Simulation summary

rhombohedral BiYTe3 in R3m; HSE; calculated band gap: 1.41 eV
NaTmMo2O8 in P4/nnc; an optimally tuned hybrid (remark: 4f levels left out); calculated band gap: 5.04 eV
orthorhombic rubidium gadolinium bis(molybdate) in Pbcn; HSE; calculated band gap: 5.10 eV
tetragonal La2PbTe4 in I-42d; G0W0 with spin-orbit coupling; calculated band gap: 1.51 eV
orthorhombic ScSbS3 in Pnma; HSE; calculated band gap: 2.20 eV
hexagonal calcium zinc oxysulfide in P63mc; HSE; calculated band gap: 4.04 eV; vs experimental value: band gap = 3.7 eV (hexagonal)
rhombohedral Pr2GeS in R-3m; r²SCAN (remark: 4f levels left out); calculated band gap: 0.00 eV
orthorhombic ordered CsSe0.5S0.5 in Imm2; G0W0 with spin-orbit coupling; calculated band gap: 3.75 eV